Ta9TlGaTe4 (P4/mmm), (001) surface by r2SCAN (remark: on (001), next to Ta and Tl) => barrier to splitting gaseous H2 in r2SCAN 1.21 eV, transition-state energy for splitting H2 in r2SCAN 1.21 eV, energy of H2's fragments side by side in r2SCAN 0.62 eV
Cs$_{10}$Ge$_{4}$Te$_{3}$ (R3m) by r²SCAN+rVV10 => magnetic moment 0.0 μB/atom
ScHfZr2N4 (R-3m), (01-15) surface by r2SCAN => surface energy 2.0 J/m2
Y$_{2}$GeO$_{5}$(111) slab (C2/c) by r2SCAN => surface energy 1.1 J/m2
W$_{2}$MoTe$_{6}$ (Cm) by HSE06 => theoretical least direct gap 1.40 eV, theoretical band gap with spin-orbit coupling 1.06 eV
K$_{4}$TlVMo$_{2}$O$_{12}$ (P$\bar{1}$) by r2SCAN => energy above competing phases 28 meV/atom
Sm2SnSb (R-3m), (10-14) surface by r2SCAN => work function 4.2 eV
NbPt(101) slab (P4/mmm) by r2SCAN => work function 4.8 eV
Sc3Hg2N2 (R-3m) by r²SCAN+rVV10 => density 8.55 g/cm³, energy above competing phases 22 meV/atom, cohesive energy 4.82 eV/atom, states at Fermi level 0.32 per eV per atom
AuSbTe (P3m1) by r2SCAN => theoretical band gap 0.0 eV
Mg6Zn7InTe7Se7 (R3), (10-17) surface by r2SCAN => surface energy 0.5 J/m2
ScGeSe$_{3}$ (R$\bar{3}$) by HSE06+D3 => theoretical band gap 1.8 eV
CaSmHf$_{3}$N$_{5}$ (R3m) by r2SCAN => volume 13 Å³/atom
KSr$_{4}$P$_{2}$I$_{3}$ (Immm), tellurium at the iodine position by r2SCAN => room-temperature width of the acceptor's emission band 0.35 eV
SrLa$_{2}$O$_{4}$(01$\bar{1}$8) slab (R$\bar{3}$m) by r²SCAN+rVV10 => surface energy 1.0 J/m2
Tl$_{2}$PdSnSe$_{4}$ (I4/mcm) by r2SCAN => density 7.05 g/cm³, energy above competing phases 11 meV/atom, cohesive energy 3.17 eV/atom
Mg$_{2}$Al$_{2}$Te$_{2}$S$_{3}$ (P$\bar{3}$m1) by r²SCAN+rVV10 => density 3.49 g/cm³, energy above competing phases 34 meV/atom, cohesive energy 3.98 eV/atom
NaLiTe (Pnma) by r²SCAN+rVV10 => formation energy -1.2 eV/atom
Zn$_{2}$SiSe$_{4}$(100) slab (I$\bar{4}$) by r²SCAN+rVV10 => ionization potential 5.6 eV
Sr$_{5}$V$_{3}$O$_{13}$ (P6$_{3}$/m) by r²SCAN+U => density 4.06 g/cm³, energy above competing phases 20 meV/atom
MgNiAl$_{6}$V$_{8}$O$_{32}$ (P1) by r²SCAN+rVV10 => density 3.41 g/cm³, energy above competing phases 129 meV/atom, cohesive energy 5.94 eV/atom
Ba$_{2}$ZnO$_{3}$ (Imm2), oxygen self-interstitial by r2SCAN => volume that one added O atom takes up 2.0 Å³, change of the cell's net moment with one O atom added 2 μB
α-SrTa$_{2}$O$_{6}$ by r2SCAN (remark: no self-trapped carrier was found) => electron self-trapping energy 0.00 eV, self-trapping energy of an electron on a metal or metalloid 0.00 eV
Sr2C3 (I-43d) by r2SCAN => shear modulus 34 GPa, Young's modulus 85 GPa
AlTiVO$_{4}$ (Imma) by r2SCAN => shear modulus 88 GPa, Young's modulus 232 GPa
Mg$_{2}$In$_{2}$Se$_{5}$ (R3m) by r²SCAN+rVV10 => formation energy -1.0 eV/atom
CsCl-type RuSi (Pm$\bar{3}$m) by r²SCAN+rVV10 => states at Fermi level 0.118 per eV per atom
Ti$_{2}$TaW$_{2}$C$_{5}$ (R$\bar{3}$m) by r2SCAN => volume 10 Å³/atom
chalcopyrite ZnSiN$_{2}$ by DD-r²SCANH with spin-orbit coupling => excess of the least direct gap over the band gap by DD-r2SCANH 0.18 eV
Y2Mn3Te3O18 (P321) by HSE06 => theoretical band gap with spin-orbit coupling 4.01 eV
Cs$_{2}$CuVTe$_{4}$ (Fddd), neutral vacant copper site, copper chemical potential at its upper limit by r²SCAN+rVV10 => formation energy 1.1 eV
Sr$_{3}$ONF (Imm2) by r2SCAN => magnetic moment 0.0 μB/atom